Computed values

When Al4Ca2O9Sr (R32) is calculated with GW (G₀W₀@PBE), the computed band gap is 4.99 eV.

We ran HSE06 on USn (I41/amd) (remark: doubtful: it relaxed to a cell whose proportions differ from the given one's by over 8%) and found that its computed band gap is 0.00 eV.

We ran WC on Al2LaO6Y (P4/mmm) and found that its computed band gap is 3.11 eV.

When C5H13N3O3 (P-1) ((001) in-plane biaxial strain of -2%) is calculated with r2SCAN0, the computed band gap is 6.78 eV.

We ran DD-RSH-CAM on NbOBr3 (Aem2) and found that its computed band gap is 3.95 eV.

When HfO6PtSr2 (C2/m) is calculated with HSE03, the computed band gap is 3.23 eV.

When an atomically thin sheet of AmBrO (+0.75% in-plane biaxial strain) is calculated with PBEsol (remark: doubtful), the computed band gap is 0.00 eV.

We ran vdW-DF2 on ordered Hf0.5Ti0.5O2 (P-421m) (+1.6% biaxial strain in (001), no Poisson relaxation) and found that its computed band gap is 2.25 eV. Measurements on Hf0.5Ti0.5O2 (orthorhombic, Pbcn) find an optical gap of 3.42 eV (film, annealed, indirect allowed transition, XPS Hf:Ti 0.38:0.62, optical absorption).